First-principles data

| compound | case | theory | remark | result |
|---|---|---|---|---|
| amorphous In-Ga oxide (In:Ga = 1:1) | In atom (neighbours O at 2.11, 2.14, 2.29, 2.31 and 2.35 Å; H at 1.80 Å; nearest metal Ga at 3.19 Å; 1.8 Å from the defect) at two interstitial H from a split H2 (charge 0; as one H on metal and a hydroxyl; the metals nearest to either H are In at 1.8 Å, Ga at 2.3 Å, In at 2.7 Å, In at 2.7 Å and In at 2.8 Å) | LAK ΔSCF on r2SCAN geometries | not checked against measurements; a learned potential made the glass | In 3d BE shift vs. mean In BE of the defect-free film -0.35 eV |
| a-InGaZnO (In:Ga:Zn = 2:1:1) | In atom (with a share of the trapped electrons; neighbours O at 2.19, 2.20 and 2.26 Å; nearest metal Zn at 2.61 Å; 2.71 Å from the defect) at interstitial H (charge -1; as a hydroxyl; nearest metals Ga at 2.4 Å, In at 2.5 Å, Ga at 2.7 Å, Zn at 2.7 Å and In at 2.7 Å) | r2SCAN ΔSCF | not checked against measurements; a learned potential made the glass; metals trap two of the electrons, and in HSE06 such forms are almost never as stable as charge +1; includes a lasting rearrangement of the glass; without the cell's charged background, about 0.2 eV higher per unit of positive charge | In 3d BE shift vs. mean In BE of the defect-free film -0.21 eV |
| non-crystalline HfO2 layer over a non-crystalline In2O3 underlayer | In atom (bonded to 5 O at 2.07 to 2.43 Å; 2.5 Å from the defect's centre; 3.1 Å into the amorphous In2O3 from the interface) at an O vacancy (charge +2; 1.3 Å into the amorphous In2O3 from the interface) in a stack | r2SCAN ΔSCF on HSE06 geometries | atoms' shifts narrowly missed their lab check; one small model of the interface; includes a wider rearrangement of the stack | In 3d binding energy shift with respect to the same atom without the defect 0.67 eV |
| a-InGaZnO (In:Ga:Zn = 3:1:1) | nearest metal to an H on metal at an O vacancy holding one H (charge +1) | HSE06 ΔSCF on r2SCAN geometries | not checked against measurements; a learned potential made the glass; without the cell's charged background, about 0.2 eV higher per unit of positive charge; some sites include a lasting rearrangement of the glass | lowest In 3d chemical shift from the mean indium binding energy in the defect-free film (10 sites where the atom is indium) -0.17 eV; XPS binding-energy shift of In 3d from the indium average in the defect-free film (highest value among 10 sites where the probed atom is In) 0.56 eV; average In 3d binding energy of the 6 sites bonded to 4 O and 1 H minus the average for In in the defect-free film 0.22 eV; average In 3d binding energy of the 4 sites bonded to 5 O and 1 H minus the average for In in the defect-free film 0.05 eV |
| amorphous oxide of In and Ga in the atomic ratio 1:2 | In atom (with a share of the trapped electrons; neighbours O at 2.16, 2.20, 2.22 and 2.22 Å; nearest metal In at 2.87 Å; 2.96 Å from the defect) at an O vacancy holding one H (charge -1; as H on metal; the missing O was bonded to 1 In and 2 Ga; nearest metals Ga at 1.8 Å, In at 2.1 Å, Ga at 2.4 Å, In at 3.0 Å and Ga at 3.6 Å) | LAK ΔSCF on r2SCAN geometries | not checked against measurements; a learned potential made the glass; it may ionize in a larger cell; metals trap two of the electrons, and in HSE06 such forms are almost never as stable as charge +1; without the cell's charged background, about 0.2 eV higher per unit of positive charge | In 3d BE shift vs. mean In BE of the defect-free film -0.52 eV |
| a-InGaZnO (In:Ga:Zn = 3:2:1) | In atom (with a share of the trapped electrons; neighbours O at 2.14, 2.15, 2.18, 2.24 and 2.39 Å; nearest metal In at 3.11 Å; 1.97 Å from the defect) at an O vacancy with one H 2.8 Å away (charge -1; as H on metal; the missing O was bonded to 4 In; the metals nearest to the vacant site are In at 1.7 Å, In at 2.0 Å, In at 2.2 Å, In at 2.4 Å and Ga at 3.4 Å) | LAK ΔSCF on r2SCAN geometries | not checked against measurements; a learned potential made the glass; it may ionize in a larger cell; metals trap two of the electrons, and in HSE06 such forms are almost never as stable as charge +1; without the cell's charged background, about 0.2 eV higher per unit of positive charge | In 3d BE shift vs. mean In BE of the defect-free film -0.35 eV |
| a-InGaZnO (In:Ga:Zn = 4:1:1) | In atom (neighbours O at 2.12, 2.13, 2.14, 2.18 and 2.22 Å; nearest metal Ga at 3.15 Å; 2.54 Å from the defect) at interstitial H (charge +1; as a hydroxyl; nearest metals In at 2.5 Å, Zn at 2.5 Å, In at 2.6 Å, In at 2.8 Å and In at 3.0 Å) | HSE06 ΔSCF on r2SCAN geometries | not checked against measurements; a learned potential made the glass; without the cell's charged background, about 0.2 eV higher per unit of positive charge | In 3d BE shift vs. mean In BE of the defect-free film 0.79 eV |
| amorphous oxide of In and Ga in the atomic ratio 2:1 | In atom (neighbours O at 2.11, 2.12, 2.14 and 2.36 Å; H at 1.78 Å; nearest metal Ga at 3.04 Å; 1.78 Å from the defect) at interstitial H (charge -1; as H on metal; nearest metals In at 1.8 Å, In at 2.0 Å, Ga at 2.4 Å, Ga at 3.3 Å and Ga at 3.6 Å) | LAK ΔSCF on r2SCAN geometries | not checked against measurements; a learned potential made the glass; usually not the lowest form at this charge; without the cell's charged background, about 0.2 eV higher per unit of positive charge | In 3d BE shift vs. mean In BE of the defect-free film -0.02 eV |
| a-InGaZnO (In:Ga:Zn = 1:3:2) | In atom (with a share of the trapped electrons; neighbours O at 2.12, 2.15, 2.21 and 2.23 Å; nearest metal In at 2.74 Å; 3.24 Å from the defect) at interstitial H (charge -1; as a hydroxyl; nearest metals Ga at 2.3 Å, Zn at 2.5 Å, Zn at 3.0 Å, In at 3.2 Å and Zn at 3.4 Å) | r2SCAN ΔSCF | not checked against measurements; a learned potential made the glass; metals trap two of the electrons, and in HSE06 such forms are almost never as stable as charge +1; without the cell's charged background, about 0.2 eV higher per unit of positive charge | In 3d BE shift vs. mean In BE of the defect-free film -0.62 eV |
| a-InGaZnO (In:Ga:Zn = 2:1:2) | In atom (neighbours O at 2.08, 2.26, 2.27, 2.28 and 2.31 Å; H at 1.83 Å; nearest metal Ga at 3.22 Å; 1.83 Å from the defect) at interstitial H (charge -1; as H on metal; nearest metals In at 1.8 Å, In at 2.2 Å, Ga at 2.7 Å, Zn at 2.8 Å and Ga at 2.9 Å) | HSE06 ΔSCF on r2SCAN geometries | not checked against measurements; a learned potential made the glass; usually not the lowest form at this charge; without the cell's charged background, about 0.2 eV higher per unit of positive charge | In 3d BE shift vs. mean In BE of the defect-free film -0.14 eV |
| amorphous oxide of In and Ga in the atomic ratio 3:1 | In atom (neighbours O at 2.07, 2.11, 2.15, 2.18, 2.26 and 2.40 Å; nearest metal In at 3.16 Å; 3.19 Å from the defect) at interstitial H (charge +1; as a hydroxyl; nearest metals In at 2.5 Å, In at 2.7 Å, In at 2.9 Å, In at 3.2 Å and In at 3.3 Å) | r2SCAN ΔSCF | not checked against measurements; a learned potential made the glass; without the cell's charged background, about 0.2 eV higher per unit of positive charge | In 3d BE shift vs. mean In BE of the defect-free film 0.10 eV |
| amorphous In-Ga-Zn oxide (In:Ga:Zn = 5:1:6) | In atom (with a share of the trapped electrons; neighbours O at 2.05, 2.18 and 2.18 Å; nearest metal In at 2.89 Å; 1.56 Å from the defect) at an O vacancy (charge 0; the missing O was bonded to 2 In and 2 Zn; nearest metals In at 1.6 Å, In at 1.9 Å, Zn at 2.3 Å, Zn at 2.7 Å and Zn at 2.9 Å) | r2SCAN ΔSCF | not checked against measurements; a learned potential made the glass | In 3d BE shift vs. mean In BE of the defect-free film -0.63 eV |
| am-In2O3 | In atom (neighbours O at 2.05, 2.06, 2.07 and 2.11 Å; nearest metal In at 3.32 Å; 2.23 Å from the defect) at an O vacancy (charge +2; the missing O was bonded to 3 In; nearest metals In at 2.1 Å, In at 2.2 Å, In at 2.5 Å, In at 3.4 Å and In at 3.8 Å) | r2SCAN ΔSCF | not checked against measurements; a learned potential made the glass; without the cell's charged background, about 0.2 eV higher per unit of positive charge | In 3d BE shift vs. mean In BE of the defect-free film 0.67 eV |
| amorphous oxide of In and Zn in the atomic ratio 1:1 | random atom, defect-free | LAK ΔSCF on r2SCAN geometries | not checked against measurements; a learned potential made the glass | In 3d ⟨ΔEb⟩ over 14 sites (zero at the mean In binding energy of the film without defects) 0.08 eV; In 3d core-level binding energy shift relative to the In average in the defect-free film (minimum over 14 sites) -0.27 eV; In 3d core-level binding energy shift relative to the In average in the defect-free film (maximum over 14 sites) 0.64 eV; In 3d XPS BE shift variability between sites (1 SD, n = 14) 0.31 eV; mean shift in In 3d core-electron binding energy (ΔCEBE) across the 7 sites whose first coordination shell is 5 O, measured from the In average in the defect-free film -0.06 eV; mean shift in In 3d core-electron binding energy (ΔCEBE) across the 7 sites whose first coordination shell is 6 O, measured from the In average in the defect-free film 0.21 eV |
| amorphous In-Ga-Zn oxide (In:Ga:Zn = 2:3:1) | In atom (with a share of the trapped electrons; neighbours O at 2.12, 2.18, 2.25 and 2.54 Å; nearest metal Zn at 3.33 Å; 2.82 Å from the defect) at interstitial H (charge -1; as a hydroxyl; nearest metals Ga at 2.3 Å, In at 2.7 Å, In at 2.8 Å, In at 3.1 Å and Ga at 3.2 Å) | HSE06 ΔSCF on r2SCAN geometries | not checked against measurements; a learned potential made the glass; it may ionize in a larger cell; metals trap two of the electrons, and in HSE06 such forms are almost never as stable as charge +1; without the cell's charged background, about 0.2 eV higher per unit of positive charge | In 3d BE shift vs. mean In BE of the defect-free film -1.60 eV |
| amorphous oxide of In and Zn in the atomic ratio 1:3 | metal with a share of the trapped electrons at an O vacancy (charge 0) | HSE06 ΔSCF on r2SCAN geometries | not checked against measurements; a learned potential made the glass; most sites may ionize in a larger cell; some sites include a lasting rearrangement of the glass | mean shift in In 3d core-electron binding energy (ΔCEBE) across the 5 sites whose first coordination shell is 5 O, measured from the In average in the defect-free film -0.41 eV |
| amorphous oxide of In and Zn in the atomic ratio 5:1 | In atom (neighbours O at 2.05, 2.08, 2.10, 2.12 and 2.17 Å; nearest metal Zn at 3.13 Å; 2.7 Å from the defect) at an O vacancy (charge +2; the missing O was bonded to 4 In; nearest metals In at 2.3 Å, In at 2.7 Å, In at 2.7 Å, In at 2.8 Å and In at 3.4 Å) | LAK ΔSCF on r2SCAN geometries | not checked against measurements; a learned potential made the glass; without the cell's charged background, about 0.2 eV higher per unit of positive charge | In 3d BE shift vs. mean In BE of the defect-free film -0.11 eV |
| non-crystalline HfO2 layer over a non-crystalline InGa3Zn2O8 underlayer | In atom (bonded to 3 O at 2.08 to 2.16 Å and 1 N at 2.16 Å; bonded to the added N; 6.0 Å into the amorphous InGa3Zn2O8 from the other interface) at an O vacancy with added N (charge -1; 6.2 Å into the amorphous InGa3Zn2O8 from the interface) in a stack | PBEsol ΔSCF on HSE06 geometries | atoms' shifts narrowly missed their lab check; one small model of the interface; includes a wider rearrangement of the stack | In 3d BE shift (reference: mean peak position inside the amorphous InGa3Zn2O8, defect absent) -0.06 eV; In 3d binding energy shift due to initial-state effects, relative to the line averaged over the interior of the amorphous InGa3Zn2O8 before the defect is introduced 0.07 eV; final-state contribution to the In 3d core-level shift relative to the mean line inside defect-free amorphous InGa3Zn2O8 -0.13 eV |
| a-InGaZnO (In:Ga:Zn = 4:2:3) | metal with a share of the trapped electrons at an O vacancy (charge 0) | LAK ΔSCF on r2SCAN geometries | not checked against measurements; a learned potential made the glass; some sites may ionize in a larger cell; some sites include a lasting rearrangement of the glass | In 3d BE shift vs. the defect-free film's In mean (average of 24 In sites) -0.34 eV; lowest In 3d chemical shift from the mean indium binding energy in the defect-free film (24 sites where the atom is indium) -0.91 eV; XPS binding-energy shift of In 3d from the indium average in the defect-free film (highest value among 24 sites where the probed atom is In) 0.06 eV; 1σ spread of the In 3d core-level binding-energy shift over 24 sites where that atom is In 0.25 eV; mean shift in In 3d core-electron binding energy (ΔCEBE) across the 4 sites whose first coordination shell is 3 O, measured from the In average in the defect-free film -0.22 eV; mean shift in In 3d core-electron binding energy (ΔCEBE) across the 13 sites whose first coordination shell is 4 O, measured from the In average in the defect-free film -0.34 eV |
| amorphous oxide of In and Zn in the atomic ratio 2:1 | In atom (with a share of the trapped electrons; neighbours O at 2.17, 2.22, 2.22, 2.25 and 2.64 Å; nearest metal In at 2.83 Å; 5.46 Å from the defect) at interstitial H (charge -1; as a hydroxyl; nearest metals Zn at 2.4 Å, In at 2.6 Å, In at 2.7 Å, Zn at 2.8 Å and In at 2.9 Å) | LAK ΔSCF on r2SCAN geometries | not checked against measurements; a learned potential made the glass; it may ionize in a larger cell; metals trap two of the electrons, and in HSE06 such forms are almost never as stable as charge +1; includes a lasting rearrangement of the glass; without the cell's charged background, about 0.2 eV higher per unit of positive charge | In 3d BE shift vs. mean In BE of the defect-free film -0.48 eV |
| amorphous InGaZnO4 of low density (4.75 g/cm³) | In atom (with a share of the trapped electrons; neighbours O at 2.07, 2.30 and 2.31 Å; nearest metal In at 2.80 Å; 1.41 Å from the defect) at an O vacancy with one H 3.0 Å away (charge -1; as H on metal; the missing O was bonded to 2 In and 1 Zn; the metals nearest to the vacant site are In at 1.4 Å, In at 2.4 Å, Zn at 2.6 Å, Ga at 3.1 Å and In at 3.7 Å) | HSE06 ΔSCF on r2SCAN geometries | not checked against measurements; a learned potential made the glass; metals trap two of the electrons, and in HSE06 such forms are almost never as stable as charge +1; without the cell's charged background, about 0.2 eV higher per unit of positive charge | In 3d BE shift vs. mean In BE of the defect-free film -0.51 eV |
| amorphous oxide of In and Zn in the atomic ratio 1:2 | In atom (with a share of the trapped electrons; neighbours O at 2.16, 2.21, 2.23 and 2.26 Å; nearest metal Zn at 2.63 Å; 2.59 Å from the defect) at interstitial H (charge -1; as a hydroxyl; nearest metals Zn at 2.4 Å, Zn at 2.4 Å, Zn at 2.4 Å, Zn at 2.4 Å and In at 2.5 Å) | HSE06 ΔSCF on r2SCAN geometries | not checked against measurements; a learned potential made the glass; it may ionize in a larger cell; metals trap two of the electrons, and in HSE06 such forms are almost never as stable as charge +1; without the cell's charged background, about 0.2 eV higher per unit of positive charge | In 3d BE shift vs. mean In BE of the defect-free film -0.69 eV |
| a-InGaZnO (In:Ga:Zn = 10:1:1) | In atom (neighbours O at 2.09, 2.12, 2.12, 2.13, 2.25 and 2.46 Å; nearest metal In at 3.10 Å; 2.59 Å from the defect) at interstitial H (charge +1; as a hydroxyl; nearest metals In at 2.5 Å, In at 2.6 Å, In at 2.6 Å, In at 2.8 Å and In at 3.1 Å) | HSE06 ΔSCF on r2SCAN geometries | not checked against measurements; a learned potential made the glass; includes a lasting rearrangement of the glass; without the cell's charged background, about 0.2 eV higher per unit of positive charge | In 3d BE shift vs. mean In BE of the defect-free film -0.09 eV |
| non-crystalline Al2O3 layer over a non-crystalline In3GaZn2O8 underlayer | In atom (bonded to 5 O at 2.05 to 2.36 Å; 3.3 Å from the defect's centre; 0.4 Å into the amorphous In3GaZn2O8 from the interface) at C on O's site with added H (charge +7; 0.6 Å into the amorphous In3GaZn2O8 from the interface) in a stack | r2SCAN ΔSCF on HSE06 geometries | atoms' shifts narrowly missed their lab check; one small model of the interface; includes a wider rearrangement of the stack; an unsure alignment; atoms move off their sites | In 3d binding energy shift with respect to the same atom without the defect 1.21 eV |